DFT results

| compound | symmetry | system | theory | remark | result |
|---|---|---|---|---|---|
| one adsorbed Rh atom at a B-type step (triangular microfacet) of Rh(111) with an alternating Rh–W step edge | - | - | transition-state theory on RPBE with PBEsol's prefactor | the same calculation in r2SCAN+rVV10 missed its lab check on barriers; the added element's arrangement is assumed | Γ_hop per path on the terrace at 25 °C 4.4e+07 s⁻¹; Γ_hop per path on the terrace at 100 °C 4e+08 s⁻¹; Γ_hop per path on the terrace at 250 °C 4.9e+09 s⁻¹; Γ_hop per path on the terrace at 400 °C 2e+10 s⁻¹ |
| gaseous P(NMe2)3 | - | - | PBE0-D3(BJ) | - | molecular dipole moment 1.17 D; energy of the highest-lying occupied molecular orbital -5.70 eV; calculated E_gap (HOMO-LUMO) 5.45 eV; zero point energy 655.1 kJ mol⁻¹; standard molar entropy at 298 K 480 J/(mol K); calculated harmonic wavenumber of the strongest IR absorption band 2970 cm⁻¹ |
| P in hcp Ru at the symmetric tilt grain boundary with boundary plane (11-22) and rotation axis [1-100] | - | one solute atom per 0.95 nm² | GGA-PBEsol | only its sign in r2SCAN was checked against measurements | Rice-Wang strengthening energy per solute atom (positive = strengthening, negative = embrittling), solute in its most stable site on either fracture surface -2.44 eV |
| tetragonal CaPtAs | I4_1md | r2SCAN structure | LAK | - | average carrier speed at the Fermi level 4.98 ×10⁵ m/s |
| Mo(110) surface with a 1/2 ML (2×1) oxygen overlayer in threefold sites | - | surface Mo atom (bonded to 2 O and 10 Mo, and to O of the adsorbate; 1.1 Å below the adsorbate-free surface's top heavy atom) beside intact adsorbed HCOOH, coverage 0.89 per nm² | PBEsol ΔSCF on r²SCAN+rVV10 geometries | at best metastable, as a reacted form is lower | Fermi-referenced Mo 3d5/2 XPS binding energy calibrated to a single measured peak 228.35 eV; ΔEB(Mo 3d5/2) relative to the substrate line 0.45 eV |
| Rh(C2H4)Cl2* dissociation into RhCl2* and C2H4* on the Al/Rh-terminated RhAl(110) surface | - | - | optB88-vdW//rev-vdW-DF2 | the same calculation in rev-vdW-DF2 missed its lab check; DFT didn't follow the whole path | energy barrier for the surface reaction from the adsorbed initial state 0.57 eV |
| the reaction CH2NCH* → CH2N* + CH* on Si-terminated tetragonal MoSi2(112) | - | - | harmonic transition-state theory on optB88-vdW//rev-vdW-DF2 | the same calculation in rev-vdW-DF2 missed its lab check on barriers; the surface itself rearranges | log10 of the forward rate constant in s⁻¹ at 200 °C -0.5; log10 of the forward rate constant in s⁻¹ at 300 °C 1.9; log10 of the forward rate constant in s⁻¹ at 400 °C 3.6; lg(k_rev/s⁻¹) at 300 °C, site-normalised, unit coverages -4.0 |
| HNMe2 adsorbed on bare Pt(111) | - | coverage 0.94 per nm², intact | rev-vdW-DF2 | - | shortest adsorbate–surface N–Pt distance 2.15 angstrom |
| gas-phase reaction Mg(vinyl)Cl → MgCl + vinyl | - | - | PBE0-D3(BJ) | - | reactant Mg-C distance to the leaving group 2.055 angstrom; total bond order to the leaving ligand (Wiberg-Mayer analysis) 0.52; relaxed bond force constant k_relaxed for the bond that dissociates 182 N/m; q_Bader(LG), reactant (LG = leaving group) -0.76 e; electronic dissociation energy to unrelaxed fragments 316 kJ mol⁻¹ |
| vapor-phase conversion of WO2Cl2 and AlH3 into WH(O)2Cl and AlH2Cl by exchange of ligands | - | - | CCSD(T)//ωB97X-D3(BJ) | not checked against measurements | reaction enthalpy ΔHr (298 K) -37.3 kJ mol⁻¹ |
| pair of neutral Nb and Au atoms in vacuum | - | lowest electronic state found, relative to the separate atoms | scalar-relativistic r²SCAN | not checked against measurements | E_int at R = 1.4 Å 40.13 eV; E_int at R = 1.5 Å 25.12 eV; E_int at R = 1.6 Å 15.35 eV; E_int at R = 1.8 Å 4.612 eV; E_int at R = 2 Å -0.104 eV; E_int at R = 2.2 Å -2.066 eV |
| bare Cu(111) | - | H2O adsorbed on a full inhibitor layer of ethanol (bound by EtOH → C2H5O* + ½ H2; 4.7 per nm²), 1.48 nm² cell | r²SCAN+rVV10 | includes a rearrangement of the surface | shortest O–Cu distance between the molecule and the surface (O in the molecule, Cu in the surface) 2.11 angstrom; shortest H–O distance between the molecule and the surface (H in the molecule, O in the surface) 1.60 angstrom; largest relative O–H bond length change (elongation) in the adsorbed molecule 4 %; net Bader charge of the adsorbed molecule 0.01 e |